Ba$_2$Ca$_2$Ag$_4$TeS$_3$F$_4$ (I4mm, No. 107); mBEEF (remark: doubtful: it includes the strain energy of another functional's geometry); formation energy referenced to the P4mm phases of BaCaAg$_2$Te$_2$F$_2$ and BaCaAg$_2$S$_2$F$_2$ 23.49 meV atom⁻¹